First-principles data

A sheet of SnCuO2 [Cm] (1 layer) was studied in MACE-MPA-0 (machine-learned potential) (remark: doubtful: it includes the strain energy of another functional's geometry), where its energy of cleavage equals 0.3 J m⁻². The (10-10) surface of wurtzite AlSb [P63mc] (15.0 Å film) was studied in LAK, where its ionization potential (IP) equals 5.0 eV. Experiment gives AlSb (phase not stated) an ionisation energy of 5.22 eV (photothreshold). The (100) surface of Ag2InGaSe4 [I-4] (6.0 Å film) was studied in PBEsol, where its E_vac − E_CBM equals 4.9 eV. Within PBE, elemental bismuth-I is found to have an a-axis lattice constant of 4.592 angstrom, a length of lattice vector c of 12.10 angstrom, a crystal density of 9.428 g/cc, a ⟨d_NN⟩ of 3.111 angstrom and a minimum nearest-neighbour distance of 3.111 angstrom. In experiments on Bi (R-3m), a = 4.55 Å (hexagonal axes) and the density is 9.8 g/cm³ (A7, 293 K).